crystal	space group	system	method	remark	result
Y4ZrN5	I4/m	-	r2SCAN	-	elastic stiffness c33 379.1 GPa; elastic stiffness c44 136.6 GPa; ν (Hill average) 0.200; longitudinal sound velocity vl (polycrystalline) 7.802 km s⁻¹; aggregate shear-wave velocity VS 4.777 km s⁻¹; elastic Debye temperature θD 651.5 K
double perovskite La₂NaO₆Ta	-	+4.5% shear strain between [010] and [001]	HSE06	-	calculated band-gap energy 5.66 eV
C14H8Se2	P21/c	-1% biaxial strain in the (100) plane	rVV10	-	calculated band-gap energy 2.22 eV
tetragonal Al₄CoNi₂Ta	P4/mmm	-	HSE06	-	D(E) averaged from about 0.2 eV below to about 0.2 eV above EF 0.207 states/eV per atom; spin polarization near the Fermi level -1.65 %; largest on-site spin moment 1.776 Bohr magnetons
Ti3Ni4Ge2Si2	Immm	+1% biaxial strain in the (001) plane	r2SCAN	-	largest Si–ligand distance in the first coordination shell 2.308 Å; out-of-plane strain ε⊥ for the (001) orientation -0.552 %
BaCaAg2As2	P-3m1	-0.75% uniaxial strain along [11-20]	r2SCAN	-	mean atomic volume 24.8 Å³/atom
Y2ScAlO6	R-3	-	PBEsol	-	median energy of optical transitions 8.495 eV
rhombohedral H₄SeY₂	R-3m	-	PBEsol	-	ρ 5.116 g/cc; mean nearest-neighbour (NN) spacing 2.278 Å; lattice constant a 3.721 Å; lattice constant c 21.18 Å; average of the 7 shortest interatomic distances from the Y site 2.246 Å
tetragonal Ga₂MgY₃	P4/mmm	-	PBEsol	-	D(E) averaged from about 0.2 eV below to about 0.2 eV above EF 0.639 states/eV per atom; Hill shear modulus 33.57 GPa; VRH-averaged elastic modulus E 84.99 GPa; elastic stiffness c11 87.39 GPa; elastic stiffness c12 46.41 GPa; elastic stiffness c13 50.27 GPa
trigonal CdHg₃Te₈Zn₄	P3m1	-	r2SCAN	-	harmonic mean of the directional hole effective masses 0.149 m_0; Hill shear modulus 17.84 GPa; VRH-averaged elastic modulus E 47.15 GPa; elastic stiffness c11 67.75 GPa; elastic stiffness c12 33.39 GPa
monoclinic C₃Ge₄Si₅	Pm	at 12 GPa	LDA	-	calculated band-gap energy 0.00 eV
cubic CaO₆Pb₂Zr	F-43m	-	BEEF-vdW	-	calculated band-gap energy 2.78 eV
trigonal Al₂Mo₄Nb₃	P-3m1	-3% uniaxial strain along [1-100]	r2SCAN	-	lattice constant a 4.449 Å; lattice constant c 8.327 Å; ρ 8.154 g/cc; mean nearest-neighbour (NN) spacing 2.643 Å; minimum distance from Nb to its nearest neighbors 2.621 Å; largest Nb–ligand distance in the first coordination shell 3.241 Å
Cd2SSe	P3m1	+2.25% shear strain between [11-20] and [1-100]	HSE06@PBE	-	calculated minimum direct band gap 1.459 eV
Hf5TaSiC3	P3m1	-	PET-OMat-S (machine-learned potential)	-	E_f -0.54 eV atom⁻¹
trigonal AlCo₇NiTa₃	P3m1	-	r2SCAN	-	net magnetization 0.96 μB/atom
tetragonal FeIr₂PdTi₂Tl₂	P-4m2	-	WC	-	D(E) averaged from about 0.2 eV below to about 0.2 eV above EF 0.448 states/eV per atom
rhombohedral As₂CuK₄Rb	R-3m	-	AM05	-	calculated band-gap energy 0.59 eV
orthorhombic AuRh₃	Cmmm	-	r²SCAN-L	-	D(E) averaged from about 0.2 eV below to about 0.2 eV above EF 1.744 states/eV per atom; average vF 3.010 10⁵ m/s
triclinic C₁₈H₁₄O₂S₂	P-1	at 4 GPa	r²SCAN+D3(BJ)-ATM	-	calculated band-gap energy 0.63 eV
cubic CoRh₃	Pm-3m	-	r2SCAN	-	calculated band-gap energy 0.00 eV
Ta3V3N10	Amm2	-	HSE06	-	calculated minimum direct band gap 1.365 eV
trigonal NbSSe₇W₃	P3m1	at 3 GPa	optB88-vdW	-	D(E) averaged from about 0.4 eV below to about 0.4 eV above EF 0.225 states/eV per atom
2H-Te₂W	-	at 4 GPa	TM	-	calculated minimum direct band gap 1.083 eV
ScSbSe3	P21/m	+0.8% biaxial strain in the (001) plane	rVV10	-	harmonic mean of the directional hole effective masses 0.536 m_0; E_strain 0.924 meV atom⁻¹; average in-plane stress (tensile positive) 0.673 GPa
Rh2MnIn	P4/mmm	-	PBEsol	-	bulk modulus K 187 GPa
rhombohedral B₂Ba₂CoO₆	R-3m	+2.4% biaxial strain in the (0001) plane	PBEsol	-	spin polarization near the Fermi level -99.95 %; largest on-site spin moment 2.580 Bohr magnetons; E_strain 12.15 meV atom⁻¹; average in-plane stress (tensile positive) 6.841 GPa
cubic CuGaPtZn	F-43m	on the lattice of PtCuGaAl	vdW-DF2	-	calculated band-gap energy 0.00 eV
PdNi2Sn	P4/mmm	-	PBEsol+SOC	-	D(E) averaged from about 0.2 eV below to about 0.2 eV above EF 0.593 states/eV per atom
monoclinic Cd₄Cs₂KP₄Rb	C2/m	+1% biaxial strain in the (010) plane	PBEsol	doubtful: the gap is so narrow that the bands may be inverted	me* 0.04 m_0
tetragonal CoGa₂	P4/mmm	-	MACE-MPA-0 (machine-learned potential)	-	E_f -0.31 eV atom⁻¹
tetragonal Ag₅Br₄F	I4/mmm	-	WC	-	mean atomic volume 22.3 Å³/atom